Calculated properties

decomposition of adsorbed SiH3CH3 to adsorbed SiH2CH3 and adsorbed H on silicon-terminated Mo3Si(110) with 8.9 preadsorbed silicon atoms per square nanometer, A = 1.35 nm²
functional: r2SCAN+rVV10//rev-vdW-DF2
remark: the same calculation in rev-vdW-DF2 missed its lab check on clean surfaces' barriers; the barrier may be too low, as DFT didn't follow the whole path
activation energy from the adsorbed reactant: 0.34 eV
reverse reaction barrier with respect to separately adsorbed products: 1.53 eV
transition-state energy referenced to the vapour-phase reactant: -0.02 eV

Zn vacancy with added 2 H near the interface of amorphous Al2O3 on ZnO(11-20), in the ZnO, 2.3 Å away from interface 1
functional: HSE06
remark: one site in one model
total spin magnetisation in charge state +2: 0.00 Bohr magnetons